DFT results

At the WC level, HgScOSe in C2/m, no. 12 shows a calculated min. direct gap of 1.304 eV.
According to r2SCAN meta-GGA, GaAl4BP6 in Cm has a calculated min. direct gap of 1.380 eV.
At the HSE06 hybrid DFT level, Zn₃SSe₂ in I4̄m2, no. 119 ((001)-plane biaxial strain: +1.6%) shows a calculated min. direct gap of 2.584 eV.
According to HSE06 hybrid DFT, Rb₂PtSe₂ in Immm, no. 71 has a calculated min. direct gap of 2.667 eV.